* amorphous In-Ga-Zn oxide (In:Ga:Zn = 1:3:6), O atom (bonded to 2 Ga and 1 Zn; 2.84 Å from the defect) at an O vacancy holding one H (charge -1; as H on metal; the missing O was bonded to 1 Ga and 3 Zn; nearest metals Ga at 1.8 Å, Zn at 2.0 Å, Zn at 2.0 Å, Zn at 2.6 Å and In at 3.3 Å): HSE06 on r2SCAN geometries (remark: such values missed their lab check; a learned potential made the glass; it may ionize in a larger cell; metals trap two of the electrons, and in HSE06 such forms are almost never as stable as charge +1) ¹⁷O C_Q 4.46 MHz